{"formula": "am-InGaZnO4", "case": "In atom (with a share of the trapped electrons; neighbours O at 2.18, 2.24 and 2.40 Å; nearest metal Ga at 2.77 Å; 2.56 Å from the defect) at an O vacancy holding one H (charge -1; as H on metal; the missing O was bonded to 1 In, 1 Ga and 1 Zn; nearest metals Ga at 1.8 Å, Zn at 2.1 Å, In at 2.6 Å, Zn at 2.7 Å and Zn at 3.3 Å)", "xc": "DFT (r2SCAN)", "remark": "a learned potential made the glass; it may ionize in a larger cell; metals trap two of the electrons, and in HSE06 such forms are almost never as stable as charge +1; includes a lasting rearrangement of the glass", "gain of s electrons in the atom's sphere (relative to the same atom without the defect)": 0.25}